Calculated properties

PBEsol gives MgPb3SnS5 (R3m) (-3.6% axial strain along [0001] at fixed cross-section) a lowest optical phonon frequency at Γ (imaginary shown as negative) of 39.91 1/cm.
SevenNet-l3i5 (machine-learned potential) predicts that rhombohedral BaBiO3 has a lowest optical phonon frequency at Γ (imaginary shown as negative) of 34.52 1/cm.